Simulation summary

Q: What does harmonic transition-state theory on RPBE//rev-vdW-DF2 give for the reaction Ru(C2H5)Cp(CO)2* + H* → Ru(C2H5)(CO)2* + CpH* on Ru(10-15) (remark: only an estimate, as no saddle converged)?
A: The lg(kf/s⁻¹) at 200 °C, site-normalised, unit coverages is 0.3, the lg(kf/s⁻¹) at 300 °C, site-normalised, unit coverages is 2.7, the lg(kf/s⁻¹) at 400 °C, site-normalised, unit coverages is 4.4 and the log₁₀(k_−1/s⁻¹), reverse step, per site with θ = 1 for each reacting adsorbate, T = 300 °C is -12.5.